Computed values

zinc-blende GaAs (F-43m), N on As's site next to Sn on Ga's site, charge 0, spin 1/2, about C3v symmetry, nucleus: Ga with 4 As at 2.45 to 2.46 Å, 6.47 Å from the atom with the most spin, mean of 3 alike | HSE06 hybrid DFT | site spin magnetisation (Voronoi-cell integration): 0.021 electrons | s-projected spin magnetization within the atom's PAW sphere: 0.005 electrons | spin-up minus spin-down p occupation in the atom's PAW sphere: 0.008 electrons | integrated d spin density inside the atomic PAW sphere: 0.003 electrons
α-cristobalite SiO$_{2}$(101) surface with 4.9 single silanol groups per nm², C atom (in C12H14O3Y; bonded to H, 2 C and Y; one of 6 alike) of the adsorbed product of the step O-Y(MeCp)2* + O3 → O-Y(MeCp)(MeCpO3)* (earlier: Y(MeCp)3 binds at O-H and loses MeCp as MeCpH), coverage = 0.61/nm2 | PBEsol ΔSCF on r2SCAN+rVV10 geometries (remark: not checked against measurements; the product may have lower forms) | core-level C 1s binding-energy shift (relative to C bonded to H, 2 C and Y in gaseous Y(MeCp)3, C-C 1.41 Å, C-Y 2.72 Å): -0.21 eV